{"formula": "Nb2Ti3(001) surface", "sg": "I4/mmm, no. 139", "case": "thickness t = 21.8 Å", "xc": "WC", "DOS near E_F (about ±0.2 eV) [states/eV per atom]": 1.748}
{"formula": "GeRu2Ta(100) surface", "sg": "I4/mmm, no. 139", "case": "thickness t = 10.3 Å", "xc": "DFT (r2SCAN)", "DOS near E_F (about ±0.2 eV) [states/eV per atom]": 0.704}
{"formula": "C4NbSiTi2", "sg": "P3m1, no. 156", "xc": "optB88-vdW", "DOS near E_F (about ±0.2 eV) [states/eV per atom]": 0.445}
{"formula": "Ba3LaMg4(110) surface", "sg": "P4/mmm, no. 123", "case": "thickness t = 5.9 Å", "xc": "DFT-PBEsol", "remark": "doubtful: this method may have relaxed the cell to another structure than the given one", "DOS near E_F (about ±0.2 eV) [states/eV per atom]": 1.470}
{"formula": "GaInTi4(100) surface", "sg": "C2/m, no. 12", "case": "thickness t = 13.5 Å", "xc": "DFT (r2SCAN)", "DOS near E_F (about ±0.2 eV) [states/eV per atom]": 1.191}
{"formula": "epsilon-Ti2N", "sg": "P42/mnm", "case": "(110) surface, 6.9 Å film", "xc": "DFT-PBEsol", "DOS near E_F (about ±0.2 eV) [states/eV per atom]": 0.909}
{"formula": "As2GdNi4(001) surface", "sg": "P4_2/mnm, no. 136", "case": "thickness t = 9.3 Å", "xc": "hybrid DFT (HSE06)", "DOS near E_F (about ±0.2 eV) [states/eV per atom]": 0.136, "spin polarization ratio near the Fermi energy [%]": 16.70, "highest spin moment of any atom [Bohr magnetons]": 7.070}
{"formula": "Au4Ag5In", "case": "(100) film, about 7 Å thick (on the ordered crystal's own axes), with Pt for the outermost Ag", "xc": "DFT-PBEsol", "remark": "doubtful", "DOS near E_F (about ±0.2 eV) [states/eV per atom]": 0.277}
{"formula": "Ag5Au4(100) surface", "sg": "I4/mmm, no. 139", "case": "thickness t = 8.6 Å", "xc": "DFT (LDA)", "DOS near E_F (about ±0.2 eV) [states/eV per atom]": 0.301}
{"formula": "Ni3PdPt2(11-20) surface", "sg": "P3m1, no. 156", "case": "thickness t = 5.3 Å", "xc": "WC", "DOS near E_F (about ±0.2 eV) [states/eV per atom]": 1.853, "spin polarization ratio near the Fermi energy [%]": -66.46, "highest spin moment of any atom [Bohr magnetons]": 0.966}
{"formula": "CaSn6Sr(0001) surface", "sg": "R-3m, no. 166", "case": "thickness t = 10.9 Å", "xc": "N12", "DOS near E_F (about ±0.2 eV) [states/eV per atom]": 0.466}
{"formula": "Mo6V(0001) surface", "sg": "R-3m, no. 166", "case": "thickness t = 6.3 Å", "xc": "DFT (r2SCAN)", "DOS near E_F (about ±0.2 eV) [states/eV per atom]": 0.942}